Calculated properties

Q: What does r2SCAN give for hexagonal SnPt2La [P6_3/mmc]?
A: The plasma frequency is 5.26 eV, the rms Fermi velocity is 6.92 ×10⁵ m/s, the resistivity times mean free path is 13.0 ×10⁻¹⁶ Ω m², the lowest plasma frequency is 4.37 eV, the highest plasma frequency is 5.64 eV and the resistivity times mean free path along best axis is 11.6 ×10⁻¹⁶ Ω m².

Q: What does r2SCAN give for cubic IrNiHfSc [F-43m]?
A: The mean Bader charge (Sc) is 1.59 e, the mean Bader charge (Hf) is 1.62 e, the mean Bader charge (Ni) is -0.89 e and the mean Bader charge (Ir) is -2.32 e.

Q: What does r²SCAN+rVV10 give for rhombohedral CaSr8P6 [R-3]?
A: The electron mass (in the ab plane) is 0.49 m_e and the electron mass (along c) is 0.44 m_e.

Q: What does r2SCAN give for cubic Laves phase Fe2Yb?
A: The largest spin moment within a sphere is 2.70 μB and the best other order less best altermagnet is -198 meV per magnetic atom.

Task: estimate the r²SCAN+U result for rhombohedral FeAgTl2F6 [R-3].
Answer: energy above hull 0.0 meV/atom, density 7.06 g/cm³ and formation energy with spin-orbit coupling -2.078 eV/atom

Q: What does r2SCAN give for tetragonal In2RhNi [P4/mmm]?
A: The width of hyperbolic range is 0.00 eV and the mean interband ε2 from 800 to 2500 nm is 16.

Measurements on LiC6 (P6/mmm) find a plasma energy of 5.5 eV (in the basal plane, optical reflectance).
Task: estimate the r2SCAN result for lithium-intercalated graphite (LiC6).
Answer: plasma frequency 5.89 eV, rms Fermi velocity 8.58 ×10⁵ m/s, resistivity times mean free path 12.7 ×10⁻¹⁶ Ω m², lowest plasma frequency 2.79 eV, highest plasma frequency 6.94 eV and resistivity times mean free path along best axis 9.47 ×10⁻¹⁶ Ω m²

Task: estimate the r2SCAN result for NpFeCoP2 [I-4m2].
Answer: electrons per atom (filled shells, Np 6d) 2.5, electrons per atom (filled shells, Np 5f) 4.2, band centre from the Fermi level (filled shells, Np 5f) -1.02 eV, electrons per atom (filled shells, Fe 3d) 7.1, band centre from the Fermi level (filled shells, Fe 3d) -2.21 eV and electrons per atom (filled shells, Co 3d) 8.0

Task: estimate the r2SCAN result for hexagonal RhLi [P-6m2].
Answer: nearest neighbours (Li–Li) 2.65 Å and nearest neighbours (Rh–Rh) 2.65 Å

Task: estimate the HSE06 result for CuMnV4O12 [C2].
Answer: calculated band gap 1.80 eV

Q: What does r²SCAN+rVV10 give for triclinic C30H30Er2N2O16 [P-1]?
A: The volume is 9.7 Å³/atom.

Task: estimate the r2SCAN result for monoclinic RaB2F8 [C2/m].
Answer: calculated least direct gap with spin-orbit coupling 9.06 eV

Task: estimate the r²SCAN+rVV10 result for monoclinic NbBaNaSe4 [P2_1/m].
Answer: hole mass (along b) 0.56 m_e, hole mass (at 21° from [101]) 2.9 m_e and hole mass (at 8° from [10−1]) 7.3 m_e

Q: What does r2SCAN give for Sr2Pt4P3 [I-4m2]?
A: The plasma frequency is 2.97 eV, the rms Fermi velocity is 3.33 ×10⁵ m/s, the resistivity times mean free path is 22.2 ×10⁻¹⁶ Ω m², the lowest plasma frequency is 1.70 eV, the highest plasma frequency is 3.43 eV and the resistivity times mean free path along best axis is 16.7 ×10⁻¹⁶ Ω m².

Q: What does r2SCAN give for AgCuAsS4 [I-4]?
A: The nearest neighbours (As–S) is 2.19 Å, the nearest neighbours (Cu–S) is 2.26 Å and the nearest neighbours (Ag–S) is 2.52 Å.

Task: estimate the r²SCAN+U result for trigonal U2CeO6 [P-3m1].
Answer: volume 13.6 Å³/atom

Task: estimate the r²SCAN+rVV10 result for BaAu2Sb2 [P4/nmm].
Answer: field gradient Vzz (Ba) 0.82 ×10²¹ V/m², field gradient's asymmetry (Ba) 0.00, quadrupole coupling size (Ba) 4.67 MHz and highest NQR line (Ba) 2.33 MHz

Q: What does r2SCAN give for Hf2ZrCoIr2Al3 [Amm2]?
A: The electrons per atom (filled shells, Ir 5d) is 8.0, the band centre from the Fermi level (filled shells, Ir 5d) is -3.36 eV, the electrons per atom (filled shells, Al 3p) is 2.3 and the band centre from the Fermi level (filled shells, Al 3p) is -3.17 eV.

Task: estimate the r²SCAN+rVV10 shifted to the HSE06 gap result for C6H5Cl2NaO4S [P21/c].
Answer: refractive index at long wavelengths 1.72, electronic permittivity 2.95, refractive index at 589 nm 1.76, birefringence at long wavelengths 0.202, birefringence at 589 nm 0.226 and Abbe number 26

Q: What does r2SCAN give for Sm3ReO7 [Amm2]?
A: The formation energy is -3.14 eV/atom.

Task: estimate the r²SCAN+rVV10 result for monoclinic ZrPaBr5 [P2_1/m].
Answer: nearest neighbours (Zr–Br) 2.72 Å and nearest neighbours (Pa–Br) 2.94 Å

Q: What does r2SCAN give for hexagonal Ga3Pd2Ca3Ge [P-62m]?
A: The plasma frequency is 3.76 eV, the rms Fermi velocity is 5.90 ×10⁵ m/s, the resistivity times mean free path is 22.1 ×10⁻¹⁶ Ω m², the lowest plasma frequency is 3.73 eV, the highest plasma frequency is 3.84 eV and the resistivity times mean free path along best axis is 21.7 ×10⁻¹⁶ Ω m².

Task: estimate the r2SCAN result for rhombohedral YCe3Na4S8 [R-3m].
Answer: nearest neighbours (Y–S) 2.78 Å, nearest neighbours (Ce–S) 2.85 Å and nearest neighbours (Na–S) 2.94 Å

Task: estimate the r²SCAN+rVV10 result for KLiGa2Br8 [R-3].
Answer: volume 29.4 Å³/atom